First-principles data

Crystal	System	Theory	Force on the SiH group directed back towards the surface at 124.85 fs [eV/Å]	Force on the SiH group directed back towards the surface at 175.49 fs [eV/Å]	Force on the SiH group directed back towards the surface at 232.69 fs [eV/Å]
H-passivated 2×1 Si(100) surface with each dimer atom capped by a single H	recoil ejection of SiH from the surface, kick 25° from the outward normal at a random open azimuth to the group SiH as a whole, which has 3 Si-Si bonds to the surface and whose Si lies 1.39 Å below the highest atom, 1.18 nm² cell at 0 K, one trajectory after a recoil of 9.44 eV	r2SCAN molecular dynamics	0.37	0.20	-0.14